Within DFT (LDA), HfZr2C3 (I4/mmm) is found to have a heat of formation of -0.96 eV atom⁻¹.
TiAgAl2 (P4/mmm) was studied in DFT-PBE, where its heat of formation equals -0.30 eV atom⁻¹.
GaBP2 (R3m) was studied in PET-OMAD-S (machine-learned potential), where its heat of formation equals -0.17 eV atom⁻¹.
Within DFT-PBEsol, SnSi5 (I-4m2) is found to have a heat of formation of 0.26 eV atom⁻¹.
AuZn2 (Fm-3m) was studied in DFT-PBEsol, where its heat of formation equals -0.10 eV atom⁻¹.
WSiC2 (P63mc) was studied in DFT-r2SCAN, where its heat of formation equals 0.24 eV atom⁻¹.
AlB2-type VB2 was studied in DFT-PBE, where its heat of formation equals -0.73 eV atom⁻¹. Measurements on it find a formation enthalpy of -203.76 kJ/mol, or -0.70394 eV/atom (298 K).
Within LAK, CdPbSnSe3 (P3m1) is found to have a heat of formation of -0.57 eV atom⁻¹.
HfZrCN (P3m1) was studied in DFT-PBEsol, where its heat of formation equals -1.30 eV atom⁻¹.
MgPb2S2Se (I4/mmm) was studied in DFT-r2SCAN, where its heat of formation equals -0.92 eV atom⁻¹.
Within DFT (LDA), TaTiC2 (R-3m) is found to have a heat of formation of -0.87 eV atom⁻¹.
Within DFT-r2SCAN, θ-TaN (P-6m2) is found to have a heat of formation of -1.33 eV atom⁻¹. As measured, TaN (phase not stated) has a formation enthalpy of -58.2 kcal/mol (298 K).
In2BP2As (I-4m2) was studied in LAK (remark: doubtful: it includes the strain energy of another functional's geometry), where its heat of formation equals 0.00 eV atom⁻¹.
MoRuRhAl (P4mm) was studied in DFT-PBE (remark: doubtful: it includes the strain energy of another functional's geometry), where its heat of formation equals -0.45 eV atom⁻¹.
Within DFT-PBEsol, Ta3VC2 (P3m1) is found to have a heat of formation of -0.60 eV atom⁻¹.
Within DFT (LDA), MgSnO2 (R3m) is found to have a heat of formation of -2.02 eV atom⁻¹.